Calculated properties

According to PBEsol on r2SCAN geometries, vacancy-mediated Ga diffusion in cubic NbC (niobium(IV) carbide) (space group Fm-3m, no. 225) (Nb-site substitutional–vacancy pair, vacancy also on the Nb site) (remark: not checked against measurements; the ideal crystal is unstable in this method; activation energies built on it missed their lab check) has a migration barrier in all three dimensions of 4.54 eV and a highest saddle-point energy for solute jumps, relative to the most stable solute–vacancy pair of 0.89 eV.
At the RPBE//r2SCAN+rVV10 level, the reaction Co(acac)* + Cl* + Hacac(g) → Co(acac)2* + HCl(g) at the added Co atom (originally bonded to 4 Cl) on CoCl2(10-14) with one added CoCl2 unit (1.49 nm² cell) (remark: not checked against measurements; its electronic state is in doubt) shows a ΔE of ligand uptake of 0.93 eV.
According to HSE06-D3(BJ)//r2SCAN+rVV10, the etch step (*GeCl)(*Si)2SiCl + HCl(g) → (*GeCl)(*Si)SiCl2 + *SiH (HCl breaking the Si-Si back bond) on (2×1) Si0.5Ge0.5(100) with one chlorine atom chemisorbed on each atom of the surface dimers (central Si, starting bonds to Cl/Si/Si/Ge = 2.05/2.34/2.36/2.47 Å, dissociation of the 2.36 Å bond, 1.22 nm² per cell) (remark: its k-points omit Γ, so the gap may be too wide; one random arrangement of the alloy) has a computed energy gap E_g of the thin slab with its surface states prior to the reaction of 1.89 eV, a highest occupied orbital energy of the initial slab on the absolute vacuum scale of -6.60 eV, a lowest unoccupied orbital energy of the initial slab on the absolute vacuum scale of -4.71 eV, a computed thin-slab energy gap at the reaction saddle point, taking surface states into account of 1.91 eV and a computed band gap of the thin slab with adsorbed products, including surface states of 2.03 eV.
At the ωB97M-V//ωB97X-D3(BJ) level, the gas-phase protolysis WOF4 + PH3 → WO(PH2)F3 + HF (remark: this method missed its lab check on activation energies) shows an enthalpy of the singlet transition state relative to the separated reactants at 298 K of 114.9 kJ mol⁻¹.
At the ωB97M-V//ωB97X-D3(BJ) level, the gas-phase reaction IrHF5 + H2 → IrH2F4 + HF (remark: this method missed its lab check on activation energies; one step's saddle wasn't found in DFT; a far lower saddle may exist; strong spin-orbit coupling is left out) shows a ΔH≠ at T = 298 K, doublet spin surface, step 1 of 2, relative to separated reactants of 149.1 kJ mol⁻¹.
At the RPBE//r2SCAN+rVV10 level, the reaction O(surface) + F2(g) → 2 F(surface) + 1/2 O2(g) on fluorinated anatase TiO2(001) with 4.7 terminal F/nm², after 2:1 F-for-O substitution at 4.7 O/nm² (A = 1.28 nm² per surface cell) (remark: not checked against measurements; a rebuilt layer, which a real surface needn't reach) shows a mean reaction energy between zero coverage and this coverage of -3.91 eV.
According to HSE06, the La-N pair (La_{Zr}–N_{O}) in m-zirconium oxide (charge -1, spin 1/2, on the O site with 4 Zr at a mean 2.21 Å, about C1 symmetry, nucleus: La with 6 O at 2.24 to 2.46 Å and 1 N at 2.44 Å, part of the defect, 2.44 Å from the atom with the most spin) (remark: this charge is never the stable one; the isotropic part lacks core polarization) has a smallest-magnitude principal value of the ¹³⁹La hyperfine tensor of 93.3 MHz, an intermediate-magnitude principal value of the ¹³⁹La hyperfine tensor of 93.8 MHz and a largest-magnitude principal value of the ¹³⁹La hyperfine tensor of 301 MHz.
According to rev-vdW-DF2, the band of the Hf-O stretch of OH bonded to Hf (mixed with the bend of OH bonded to Hf; the 2nd highest in wavenumber of 3 such; one mode per cell) at the reacting site before the step Hf-O-H* + AlMe3 → Hf-O-AlMe2* + CH4 (earlier: HfCl4 binds at O-H and loses Cl as HCl, then H2O replaces the grafted group's Cl with OH, releasing HCl (three times)) on hydroxylated α-cristobalite SiO2(101) (single silanols, 4.9 OH/nm²) (A_cell = 1.6 nm²) (remark: such values missed their lab check in r2SCAN+rVV10; less sure, as it couples to atoms that were held) has an ω_harm of 609 1/cm.
According to DD-r2SCAN, the Te-vacancy pair (Te_{Si}–V_{Si}) in diamond cubic silicon (ground-state configuration in each charge state) (remark: the spin is unsure) has a (0/-) level relative to the valence band maximum of 0.95 eV, a rate of change with pressure of E_T − E_V for the (0/-1) level of -27 meV/GPa and a d[E_C − ε(0/-1)]/dP of 10 meV/GPa.
According to rev-vdW-DF2, an ordered monolayer of the carboxylic acid C5H10O2 (R-COOH → RCOO* + ½ H2, R = butyl) on clean Ti(0001) (Γ = 3.85 molecules nm⁻², 2/cell) (remark: this kind of calculation missed its lab check; r2SCAN+rVV10's magnetism here may be an artefact; such tilts were far too large; a carboxylate has bent over, and binds through its carbon too; without spin, though the layer may be magnetic) has an average cant angle of the tails, measured from the surface normal of 48 degrees.
According to RPBE on rescaled r2SCAN geometries, the F-O pair (F off-centre on a vacant Ru site and interstitial O) in RuAl (space group No. 221) (CsCl type structure, 108-site supercell, 2.90 Å apart, sharing no host neighbours, F beside 2 Al, O beside 2 Al) (remark: not checked against measurements; may include binding to the vacancy beside F) has a binding energy of the complex (positive if association is favoured) of 1.184 eV.
At the r2SCAN level, a Zn atom (neighbours O at 1.94, 1.96, 2.01 and 2.10 Å; nearest metal Zn at 2.90 Å; 2.44 Å from the defect) at interstitial H (charge +1; as a hydroxyl; nearest metals Zn at 2.4 Å, Zn at 2.4 Å, In at 2.5 Å, In at 2.6 Å and In at 2.7 Å) in amorphous In-Ga-Zn oxide (In:Ga:Zn = 2:1:3) (remark: such values missed their lab check; a learned potential made the glass) shows a C_Q(⁶⁷Zn) of 30.0 MHz and an EFG asymmetry parameter η of 0.56.
At the HSE06 level, Ti on Al's site in wurtzite AlN (space group P63mc) (charge 0, spin 1/2, about Cs symmetry, nucleus: Al with 4 N at 1.88 to 1.90 Å, 3.03 Å from the atom with the most spin, mean of 2 alike) shows a ²⁷Al C_Q of -1.80 MHz, an EFG asymmetry parameter η of 0.60, a Voronoi spin population of the atom of 0.004 electrons, a site-projected net spin of s character (PAW sphere) of 0.002 electrons, a p-orbital spin population in the atom's PAW sphere of 0.001 electrons and a d-projected spin magnetization within the atom's PAW sphere of 0.001 electrons.
According to binary-encounter-Bethe (BEB) theory on G0W0 levels//ωB97X-D3(BJ), gaseous Si(OEt)4 (name: tetraethoxysilane (TEOS)) (remark: not checked against measurements) has a total ionization cross section at an incident electron energy of 100 eV of 32.5 Å², a total ionization cross section at an incident electron energy of 200 eV of 26.4 Å², a total ionization cross section at an incident electron energy of 500 eV of 15.7 Å² and a total ionization cross section at an incident electron energy of 1000 eV of 9.58 Å².
At the LAK on r2SCAN geometries level, a Ga atom (bonded to 4 O; 3.97 Å from the defect) at interstitial H (charge -1; as a hydroxyl; nearest metals Zn at 2.2 Å, Ga at 2.5 Å, Zn at 2.5 Å, Zn at 2.7 Å and Ga at 3.0 Å) in a-Ga-Zn-O (cation ratio Ga:Zn = 1:1) (remark: such values missed their lab check; a learned potential made the glass; metals trap two of the electrons; the sign means little, as η is near 1) shows a C_Q (e²qQ/h) of ⁷¹Ga of -16.6 MHz.
At the r2SCAN with half a core hole level, an O atom (neighbours Ga at 1.87 Å (which has 5 O), Ga at 1.89 Å (4 O), Zn at 2.00 Å (4 O), In at 2.24 Å (6 O)) in amorphous InGaZnO4 (cooled at 3 K/ps) (defect-free, quenched sample 8, 1 eV broadening, energy scale calibrated to ZnO's measured peak) (remark: not checked against measurements; a learned potential made the glass) shows a peak absorption cross section at the oxygen K edge (1st peak out of 3) of 1.33 Mb, a σ_peak (O K-edge, 2nd of 3 peaks) of 1.05 Mb and an O K-edge XANES peak cross-section (peak 3 of 3) of 0.63 Mb.
At the HSE06 on r2SCAN geometries level, an In atom (bonded to 5 O; 3.81 Å from the defect) at an O vacancy with one H 2.3 Å away (charge -1; as H on metal; the missing O was bonded to 1 In and 2 Zn; the metals nearest to the vacant site are Zn at 1.5 Å, Zn at 1.6 Å, In at 1.8 Å, In at 3.0 Å and In at 3.7 Å) in a-In-Zn-O (cation ratio In:Zn = 5:1) (remark: such values missed their lab check, which had only other elements; a learned potential made the glass; it may ionize in a larger cell; metals trap two of the electrons, and in HSE06 such forms are almost never as stable as charge +1) shows a ¹¹⁵In quadrupolar coupling constant C_Q of 148 MHz.
At the HSE06 level, N on O's site next to Sn on Hf's site in monoclinic HfO2 (space group P21/c) (charge +2, spin 1/2, on the O site with 3 Hf at a mean 2.08 Å, about C1 symmetry) shows a total spin population on the Hf atoms of 0.01 electrons, a total spin population on the N atoms of 0.78 electrons, a total spin population on the O atoms of 0.21 electrons and a total spin population on the Sn atoms of 0.00 electrons.
At the optB88-vdW//rev-vdW-DF2 level, the splitting of surface-bound SiF2CH3 into surface-bound SiFCH3 and one fluorine adatom on the molybdenum/silicon-terminated (110) face of tetragonal MoSi2 (remark: not checked against measurements) shows a reaction energy with each species adsorbed separately of 0.57 eV.
According to r2SCAN, an O atom (bonded to 2 Ga and 1 Zn; 2.34 Å from the defect) at an O vacancy (charge +2; the missing O was bonded to 3 Ga; nearest metals Ga at 2.1 Å, Ga at 2.1 Å, Ga at 2.6 Å, Ga at 2.8 Å and Zn at 2.9 Å) in a-Ga-Zn-O (cation ratio Ga:Zn = 2:1) (remark: such values missed their lab check; a learned potential made the glass) has a NQCC C_Q for ¹⁷O of 5.67 MHz and an EFG asymmetry parameter η of 0.69.
According to r2SCAN, W in an interstitial position (W_{i}) in cubic scandium(III) oxide (space group Ia-3, no. 206) (in the energetically most favorable arrangement on its migration route) (remark: not checked against measurements) has a relaxation volume in charge state +2 with the Fermi level at the valence band maximum of 14.0 Å³ and a defect relaxation volume in charge state +2 at E_F = E_CBM of 16.6 Å³.
At the LC-ωPBE-D3(BJ)/SMD//B3LYP-D4 level, the aqueous cleavage of the Si-N bond of SiF3-NHCH3 (a cluster model of SiCN) by HF2⁻ (3 further explicit waters, etchant at 1 mol/L, associative path) (remark: this method missed its lab check) shows a ΔG‡ of TS4 (Si–N bond scission) measured from the separated reactants at 25 °C of -42.1 kJ mol⁻¹ and a Gibbs energy ΔG of the post-reactive complex relative to the reactants at infinite separation (25 °C) of -106.5 kJ mol⁻¹.
According to LAK on r2SCAN geometries, a Zn atom (bonded to 4 O at 1.90 to 2.01 Å) in amorphous 1:3:6 indium-gallium-zinc oxide (defect-free, melt-quenched sample 6) (remark: such values missed their lab check; a learned potential made the glass) has a C_Q(⁶⁷Zn) of 19.7 MHz.
According to r2SCAN ΔSCF on r2SCAN+rVV10 geometries, a Cl atom (bonded to 2 Al) of intact adsorbed Al2Cl6 on clean Cu(111) (surface coverage 1.14 nm⁻²) (remark: its lab check passed, but had no case like this; partly dissociated, with a bond stretched by over 18%; at best metastable, as a reacted form is lower) has a Cl 2p3/2 core-level binding energy (CLBE, Fermi-level reference, aligned to one measured peak) of 200.09 eV.
According to LAK on r2SCAN geometries, BAs (F-43m) with Be on 1.56% of the B sites (5.7×10²⁰ cm⁻³) (periodic array of neutral dopants, at the undoped r2SCAN lattice, no spin-orbit coupling) (remark: not checked against measurements) has a VBM shift upon doping, with host-core alignment of 0.090 eV, a spectral weight retained by the valence band edge of 96 %, a VBM weight on Be of 1.8 %, a ΔE_CBM (doped minus undoped, host cores aligned) of 0.040 eV, a remaining spectral weight at the bottom of the conduction band of 99 % and a Be contribution to the conduction band minimum of 0.4 %.
At the PBEsol level, wurtzite ZnO with 25% Mn on the cation sublattice (σ = 0, single SQS configuration, Zn36Mn12O48) (remark: the same calculation in HSE06 missed its lab check; an electronic state is unsure; a structure has almost no gap, so the k-mesh may be too coarse) shows a computed band gap E_g (counting any defect levels) of 0.00 eV.
According to RPBE//rev-vdW-DF2, the I-covered (5.2 atoms/nm²), Ni/Si-terminated NiSi(111) surface with one Cl adatom added (lateral cell area: 1.16 nm²) (remark: the same calculation in rev-vdW-DF2 missed its lab check on clean surfaces; the layer rearranges into a higher form than its reference, and a lower one may exist) has an E_ads (negative if bound) of -2.33 eV and a change in adsorption energy relative to the clean surface (positive = weaker binding) of 1.11 eV.
At the LC-ωPBE-D3(BJ)/SMD//B3LYP-D4 level, the aqueous cleavage of the Si-O bond of Si(OH)-O at a bridgehead of the cage Si(OSiH2O)3SiH (a cluster model of SiO2) by water (helped by H3PO4) (3 further explicit waters, etchant at 1 mol/L, an alternative to the lowest path found, associative path) (remark: this method missed its lab check) shows an activation free energy at 25 °C (largest rise from the reactants or any earlier minimum) of 82.1 kJ mol⁻¹.
According to PBEsol ΔSCF on r2SCAN geometries, the Si-Te pair (Si_{As}–Te_{As}) in zinc-blende gallium(III) arsenide (charge 0, atom: Te with 4 Ga at 2.66 to 2.71 Å, part of the defect) (remark: such values missed their lab check, which had only other elements; one k-point can split like atoms by about 0.3 eV) has a Te 3d XPS chemical shift vs. Te on the As site (q = +1) of -0.26 eV.
At the PBEsol level, Gd-substituted polar orthorhombic ZrO2 with Gd on 12.5% of cation sites and 3.12% of the O sites vacant to compensate it (single-domain (001) epitaxial film at +2% in-plane biaxial strain, single Zr28Gd4O62 SQS, 1 ∥ long axis, 3 ∥ polarization defined relative to the fluorite phase) (remark: not checked against measurements; a more distorted form of the stress-free polar phase is lower) shows a piezoelectric stress constant e33 of -1.75 C m⁻², a piezoelectric stress constant e31 of -1.85 C m⁻², a piezoelectric stress constant e32 of -1.47 C m⁻², a piezoelectric stress constant e15 of -0.28 C m⁻² and a piezoelectric stress constant e24 of 0.62 C m⁻².
At the r2SCAN+rVV10//rev-vdW-DF2 level, decomposition of SiH2Cl2* to SiHCl2* + H* on Co/Si-terminated CoSi(100) preloaded with 1.9 (Cp)/nm² (lateral cell area: 1.56 nm²) (remark: not checked against measurements; the slab's lower magnetic state isn't used) shows a reaction energy with each species adsorbed separately of -0.08 eV.
According to r2SCAN-D4//ωB97X-D3(BJ), the reactant complex of the gas-phase insertion RhH(CO)4 + GeH2 → Rh(GeH3)(CO)4 (singlet) (remark: not checked against measurements) has a H − H(separated reactants) at 298 K of -66.5 kJ mol⁻¹.